DFT results

| crystal | space group | system | theory | remark | result |
|---|---|---|---|---|---|
| Sr3Cu2Zn2As4 | P-3m1, trigonal | neutral Cu_As (3-fold site), 33-atom cell, from the pure elements | PET-MAD-S 1.6 (machine-learned potential) | - | E_form 3.47 eV |
| ordered MgSn0.5Si0.5P2 | I-4, tetragonal | Pb_Sn, 1 in 8 | LC-ωPBE | - | calculated largest energy gap near the Fermi level 6.634 eV; calculated electronic gap between occupied and empty levels 6.634 eV |
| VPd | Pnma | - | DFT (PBEsol) | without LO-TO splitting | highest-frequency Γ mode without LO–TO splitting 257 cm^-1 |
| VNi(001) | P4/nmm, tetragonal | 10.8 Å film | MVS | - | WF 3.77 eV |